DFT results

Co7 Ir1(20-21) surface in P-6m2 by r2SCAN meta-GGA → surface energy σ 2.43 J/m²